First-principles data

Calculations on CuHgO5S (space group C2/c, #15) with r²SCAN yield a formation energy of -1.00 eV per atom. Calculations on Rh2Co (space group Pnma, #62) (double counting: fixed, bands: r2scan, kelvin: 600) with r²SCAN+DMFT at 600 K with a fixed double counting, paramagnetic yield a DMFT gap in the paramagnetic phase of 0.0 eV, a maximum persistent local magnetic moment along one axis in the paramagnetic state (DMFT) of 0.80 μ_B and a largest equal-time local moment ⟨m_z²⟩^(1/2) from dynamical mean-field theory (DMFT) of 1.67 μ_B. Calculations on Fe3As4 (space group C2/m, #12) with r²SCAN+rVV10 yield an atomic volume of 14.6 A^3/atom. With r²SCAN+U, we obtain for TiNi2PbO6 (space group R3, #146) a net magnetization of 0.00 μ_B/atom. With r²SCAN+rVV10, we obtain for CuPdTe3 (space group P-3m1) a density of 7.34 g/cm3, an energy above the lowest-energy combination of other phases of 15 meV per atom, a cohesive energy per atom of 3.44 eV per atom and a total DOS at the Fermi energy of 0.63 per eV per atom. With r²SCAN, we obtain for Ba3B2 (space group P4/mbm, #127) an atomic volume of 30.9 A^3/atom. Calculations on Ni2La5SrN6 (space group P4/mmm, #123) with PBEsol+DMFT at 600 K with a fixed double counting yield a magnetic-ion character at the poorer band edge in DMFT, set to 0 if gapless or if a wide band determines the gap of 0.00 %. Calculations on PdFe2S4 (space group P-1, #2) with r²SCAN+rVV10 yield a largest atomic magnetic moment of 3.07 μ_B and a net magnetization of 0.00 T. With HSE06, we obtain for Os2LaNa3Si2O12 (space group C2, #5) a net magnetization of 0.00 μ_B/atom. Calculations on Ca2RuO5 (space group C2) with r²SCAN (remark: the magnetic order is undecided) yield a largest atomic magnetic moment of 0.95 μ_B, a net magnetization of 0.00 T and a lowest energy among non-FM spin configurations, referenced to FM of -1 meV per magnetic atom. Calculations on Ag3ScSb2 (space group P4/nmm, #129) with r²SCAN+rVV10 yield a density of 8.22 g/cm3, an energy above the lowest-energy combination of other phases of 45 meV per atom, a cohesive energy per atom of 3.55 eV per atom and a total DOS at the Fermi energy of 0.22 per eV per atom. With r²SCAN, we obtain for ThCeO4 (space group I41/amd, #141) a formation energy of -3.95 eV per atom. With AFQMC on cohesion (with the RPA's size correction), we obtain for AlGaAsP (space group R3m, #160) an E_coh (AFQMC) of 3.82 eV per atom and a relative correlation contribution to the cohesive energy of 43 %. Calculations on CuY2O4 (space group Cmce, #64) with HSE06 yield a formation energy of -2.82 eV per atom. Calculations on Ti2Fe3Si (space group P63/mmc) with r²SCAN yield a largest atomic magnetic moment of 2.14 μ_B, a net magnetization of 0.61 T and an absolute DOS spin polarization at EF of 34 %. With r²SCAN, we obtain for Co3VY (space group Pmmn, #59) an atomic volume of 15.4 A^3/atom. Calculations on Sc2Si5Sb3 (space group P3m1, #156) with r²SCAN+rVV10 yield a density of 4.18 g/cm3, an energy above the lowest-energy combination of other phases of 116 meV per atom, a cohesive energy per atom of 4.43 eV per atom and a total DOS at the Fermi energy of 0.14 per eV per atom. With r²SCAN+rVV10, we obtain for Bi3Cu3Ni2 (space group P3, #143) (remark: the magnetic order is undecided) a net magnetization of 0.17 μ_B/atom. Calculations on PaInO4 (space group P2/c, #13) with r²SCAN yield an optical dielectric constant calculated with r2SCAN of 5.15. With r²SCAN, we obtain for V2AcLi2O6 (space group I4/mmm, #139) a largest atomic magnetic moment of 0.78 μ_B, a net magnetization of 0.00 T, an absolute DOS spin polarization at EF of 0.00 % and a lowest energy among non-FM spin configurations, referenced to FM of -24 meV per magnetic atom. With HSE06, we obtain for Ta3Ir3Sr2Ba4O18 (space group P-3m1, #164) a bulk modulus K at the HSE06 level of 194 GPa, a HSE06 shear modulus G of 96 GPa and an E (HSE06) of 247 GPa. Calculations on SiO2 (space group Ibam) with r²SCAN yield a density of 2.57 g/cm3, an energy above the lowest-energy combination of other phases of -386 meV per atom and a cohesive energy per atom of 6.47 eV per atom. In the lab, SiO2 (amorphous, fused quartz) shows a density of 2200 kg/m³ (298 K). In the lab, SiO2 (phase not stated) shows a cohesive energy of 433 kcal/mol. Calculations on GaTl3Sb4 (space group P-43m, #215) with r²SCAN yield a net magnetization of 0.00 μ_B/atom. With PBEsol, we obtain for full-Heusler SnTiPd2 a density of 9.71 g/cm3, an energy above the lowest-energy combination of other phases of 8 meV per atom and a total DOS at the Fermi energy of 0.60 per eV per atom. Calculations on Ga7Pt4 (space group Fd-3m, #227) with r²SCAN yield a formation energy of -0.54 eV per atom. With AFQMC on cohesion (with the RPA's size correction), we obtain for Li2BeGeO4 (space group I-4) an E_coh (AFQMC) of 5.15 eV per atom and a relative correlation contribution to the cohesive energy of 32 %. With r²SCAN, we obtain for Nb2N3 (space group Immm, #71) a modulus of elasticity in shear of 109.9 GPa and a tensile modulus of 289 GPa. Calculations on the (011) surface of BiSb (space group Pmma) with r²SCAN+D4 yield a work function φ of 4.27 eV. With r²SCAN+U, we obtain for Fe3CuO6 (space group Ia-3, #206) an incompressibility of 197 GPa. Calculations on Ni3Zn2Cd3Mg13O21 (space group Cm, #8) with r²SCAN+U yield a modulus of elasticity in shear of 103 GPa and a tensile modulus of 257 GPa. With r²SCAN+rVV10, we obtain for FeCoSe3 (space group P21/m, #11) a largest atomic magnetic moment of 2.98 μ_B, a net magnetization of 0.00 T, an absolute DOS spin polarization at EF of 0.00 % and a lowest energy among non-FM spin configurations, referenced to FM of -236 meV per magnetic atom. With HSE06, we obtain for SiB12C2 (space group Cm, #8) a calculated minimum direct band gap of 1.83 eV.